DFT results

When Ca2RuPdN [P4/mmm] is calculated with DFT (r2SCAN), the resistivity times mean free path along worst axis is 15.4 ×10⁻¹⁶ Ω m².

When ScNi2Si2 [I4/mmm] is calculated with DFT (r2SCAN), the colour CIELAB (L*) is 70, the colour CIELAB (a*) is 5, the colour CIELAB (b*) is 2 and the colour CIELAB (C*) is 5.